HSE06 run on 2H-AlN, nitrogen-on-aluminum antisite defect (N_Al), net spin 1 μB at charge -1 and 2 μB at charge -2 (remark: one vibration describes it poorly; such values missed their lab check) finished: electron–phonon coupling strength (Huang–Rhys factor) in charge state -1, from the geometry of charge state -2 = 20, energy of the effective phonon mode at charge -1, 1D configuration coordinate for the -1/-2 transition = 72 meV, energy of the effective phonon mode at charge -2, 1D configuration coordinate for the -1/-2 transition = 34 meV, emission FWHM at 0 K for hole capture in charge state -2 = 0.41 eV
HSE06 on r²SCAN geometries run on a-InGaZnO4 (cooling rate 3 K/ps), O atom (bonded to 3 In and 1 Zn at 2.01 to 2.18 Å), defect-free, quenched sample 1 (remark: such values missed their lab check; a learned potential made the glass) finished: C_Q (e²qQ/h) of ¹⁷O = -2.37 MHz